The 20 O atoms (those within 4 Å of the defect) at an O vacancy with one H 4.1 Å away (charge -1; as H on metal; the missing O was bonded to 1 In and 2 Ga; the metals nearest to the vacant site are In at 1.6 Å, In at 1.6 Å, In at 2.9 Å, In at 3.2 Å and Ga at 3.5 Å) in amorphous InGaO_x (In/Ga = 2/1) was studied in r²SCAN (remark: not checked against measurements; a learned potential made the glass; metals trap two of the electrons, and in HSE06 such forms are almost never as stable as charge +1; without the cell's charged background, about 0.2 eV higher per unit of positive charge), where its mean initial-state chemical shift in O 1s binding energy with respect to the same sites in the defect-free host equals -0.26 eV. Within r2SCAN+rVV10, the added Ga atom (originally bonded to 6 F) carrying 1 NH3 on GaF3(01-12) surface with one added formula unit of GaF3 (2.01 nm² surface cell) is found to have a Bader atomic charge of Ga of 2.05 e, a total ligand charge by Bader partitioning of 0.25 e, an outward shift of the Ga atom of 0.68 Å, a shortest Ga-surface bond distance, d_min of 1.82 Å and a residual coordination number of the Ga atom to the surface of 2. Within optB86b-vdW on r2SCAN geometries, Rh_i migration in moly disilicide (I4/mmm) (remark: not checked against measurements) is found to have a migration barrier within the (001) plane of 2.98 eV and an upper bound on the migration barrier for three-dimensional diffusion of 3.44 eV. Within PBE0-D3(BJ)/SMD//B3LYP-D4, aq. HO2⁻ oxidation of Ge(SiH3)(OH)F-SiH3 (Ge-Si bond, cluster model for SiGe) (reactants plus 3 explicit H2O, etchant conc. 1 M, multistep oxidative route) (remark: this method missed its lab check) is found to have a complexation free energy at 25 °C (reactant complex minus separated reactants) of -5.7 kJ mol⁻¹, a Gibbs free energy of the first intermediate (bond intact) relative to the separated reactants at 25 °C of -11.5 kJ mol⁻¹, a Gibbs free energy of the second intermediate (bond cleaved, nothing in its place) relative to the separated reactants at 25 °C of -17.5 kJ mol⁻¹, a Gibbs energy of the third transition state relative to the separated reactants (Ge-O forms, O-O breaks and H transfer, 25 °C) of 6.8 kJ/mol and a Gibbs free energy of the product complex relative to the separated reactants at 25 °C of -463.4 kJ mol⁻¹. α-Ga2O3 (R-3c) with W on 6.25% of the Ga sites (2.6×10²¹ cm⁻³) (periodic array of neutral dopants, at the undoped r2SCAN lattice, no spin-orbit coupling) was studied in TASK on r2SCAN geometries (remark: not checked against measurements), where its root-mean-square matrix element for electron scattering by dopants, multiplied by the cell volume, at wavevector transfer 0.86 Å⁻¹ and 1.91 eV from the band edge equals 15 eV Å³. An O atom (bonded to 2 In and 2 Zn; 3.48 Å from the defect) at interstitial H (charge +1; as a hydroxyl; nearest metals Zn at 2.3 Å, Zn at 2.4 Å, Zn at 2.5 Å, In at 2.6 Å and Zn at 2.7 Å) in amorphous InZnO_x (In/Zn = 1/2) was studied in r²SCAN (remark: such values missed their lab check; a learned potential made the glass; includes a lasting rearrangement of the glass; the sign means little, as η is near 1), where its C_Q(¹⁷O) equals 1.39 MHz and its quadrupolar asymmetry parameter ηQ equals 0.90. Within optB86b-vdW on r2SCAN geometries, an Os dopant on a Ti site (Os_Ti) in titanium monosilicide (Pnma) (Δμi ≤ 0 and vacancy E_f ≥ 0 as the only bounds on the rich limits, no limits from other compounds) (remark: not checked against measurements) is found to have a dissolution energy of Os from bulk Os (Ti-rich) of 2.13 eV and a dissolution energy of Os from bulk Os (Si-rich) of 0.58 eV. Within rev-vdW-DF2, an ordered monolayer of the thiol C4H10S (R-SH → RS* + ½ H2, R = butyl) on bare Cu(110) substrate (3.72 molecules/nm², 1 per cell) (remark: this kind of calculation missed its lab check; without the metal adatoms that real thiolates bind; such changes were mostly too negative; a thicker slab binds a little more weakly) is found to have an overlayer-induced change in work function ΔW of -0.78 eV. Within harmonic transition-state theory on r2SCAN+rVV10//rev-vdW-DF2, the reaction HI* → H* + I* on Al/Ni-terminated NiAl(110) precovered with 7.5 I per nm² (0.94 nm² cell) (remark: the same calculation in rev-vdW-DF2 missed its lab check on clean surfaces' barriers; the barrier may be too high, as the path starts above the reactants' lowest state; the layer rearranges into a higher form than its reference, and a lower one may exist) is found to have a log10 k_fwd (s⁻¹) at 200 °C of 6.1, a log10 k_fwd (s⁻¹) at 300 °C of 7.2, a log10 k_fwd (s⁻¹) at 400 °C of 8.0 and a log10 γ (reaction probability per gas-phase collision with the surface, no blocking by the layer, 300 °C) of -4.9. the aqueous-phase deprotonation reaction [ScCl(H2O)5]²⁺ → [ScCl(OH)(H2O)4]⁺ + H⁺ was studied in r2SCAN-D4/SMD//B3LYP-D4 with 12 explicit outer waters (remark: the same calculation in ωB97M-V/SMD missed its lab check; the method's mean absolute error on like measurements is 2.6 log units), where its acid dissociation exponent at 25 °C equals 1.7. CH3CH2O adsorbed on Mo(110) precovered with 2.3 (Cp) per nm² (1.75 nm² cell) was studied in r2SCAN+rVV10//rev-vdW-DF2 (remark: the same calculation in rev-vdW-DF2 missed its lab check on clean surfaces; the clean surface's cell may differ in width), where its change in adsorption energy relative to the clean surface (positive = weaker binding) equals 0.21 eV. diffusion of the Ti vacancy along the Σ5 (210)[001] symmetric tilt grain boundary in rock-salt TiN was studied in r²SCAN (remark: not checked against measurements), where its migration activation energy Ea,m parallel to [001] equals 3.18 eV, its migration activation energy Ea,m parallel to [1-20] equals 3.14 eV, its migration barrier along the easiest direction, referenced to bulk equals -0.73 eV and its migration barrier in the easiest direction minus the bulk's, plus the segregation energy equals -1.01 eV. Within LAK on r2SCAN geometries, the nearest metal to an H on metal at interstitial H (charge -1) in amorphous InGaZnO_x (In/Ga/Zn molar ratio 3/2/1) (remark: such values missed their lab check, which had only other elements; a learned potential made the glass; some sites aren't minima in HSE06; some sites include a lasting rearrangement of the glass; most sites probably have a lower form) is found to have an absolute value of C_Q(¹¹⁵In), averaged over 16 In-occupied sites of 278 MHz, a min abs(C_Q) for ¹¹⁵In over 16 sites where that atom is In of 179 MHz, a largest absolute ¹¹⁵In quadrupole coupling constant C_Q among 16 sites where the atom is In of 468 MHz, a spread (1 s.d.) in the absolute value of the nuclear quadrupole coupling constant C_Q of ¹¹⁵In among 16 sites where the atom is indium of 96 MHz, an average absolute quadrupolar coupling constant C_Q of In-115, 5 sites bonded to 4 O and 1 H of 308 MHz and an average absolute quadrupolar coupling constant C_Q of In-115, 10 sites bonded to 5 O and 1 H of 273 MHz. Within optB88-vdW//rev-vdW-DF2, HCHO(ads) → CH2(ads) + O(ads) on Ru(0001) at a CH2CHCH2 precoverage of 2.9 nm⁻² (surface cell area 1.02 nm²) (remark: the same calculation in rev-vdW-DF2 missed its lab check on clean surfaces' barriers) is found to have an activation barrier relative to the adsorbed reactant of 0.72 eV, a reverse activation barrier from the separately adsorbed products of 1.76 eV and a TS energy shift, covered minus clean surface, gas-referenced of -0.12 eV. Within PBEsol on HSE06 geometries, the Y–Si complex (Y_Hf–Si_Hf) in baddeleyite-type hafnium dioxide (charge 0, spin 1/2, about C1 symmetry, nucleus: Hf with 7 O at 2.05 to 2.23 Å, 2.16 Å from the atom with the most spin) (remark: a lower, rearranged state exists; the isotropic part lacks core polarization) is found to have an isotropic hyperfine coupling constant of ¹⁷⁷Hf of -8.37 MHz and a dipolar ¹⁷⁷Hf hyperfine coupling constant T (A∥ = a_iso + 2T) of -0.38 MHz. A C atom (in C4H10Ga; bonded to 3 H and C; one of 2 alike) of reacted GaEt3 (split into C4H10Ga (on Al and N) and C2H5 (on Al)) on clean (10-10)-oriented AlN surface (coverage = 1.08/nm2) was studied in HSE06 ΔSCF on r2SCAN+rVV10 geometries (remark: its lab check passed, but had no case like this; other products may be lower), where its BE(C 1s) relative to E_vac of the surface prior to adsorption (single-line experimental calibration) equals 290.38 eV.